Calculated properties

| compound | space group | theory | result |
|---|---|---|---|
| monoclinic ScBrI₂ | P2₁/m | DFT (PBEsol) | minimum optical phonon frequency ω_min at the Γ point (imaginary modes negative) 26.55 cm^-1; one-third of the trace of the high-frequency dielectric tensor 4.851; n_∞ (orientational average) 2.202 |
| orthorhombic Sr₂Zn₂Al | Immm | MACE-MPA-0 (machine-learned potential) | minimum optical phonon frequency ω_min at the Γ point (imaginary modes negative) 68.98 cm^-1 |
| tetragonal KAg₂CuO₂ | I4/mmm | SevenNet-l3i5 (machine-learned potential) | minimum optical phonon frequency ω_min at the Γ point (imaginary modes negative) 46.99 cm^-1 |
| Li4TiS4 | I-42m | SevenNet-l3i5 (machine-learned potential) | minimum optical phonon frequency ω_min at the Γ point (imaginary modes negative) 113.2 cm^-1 |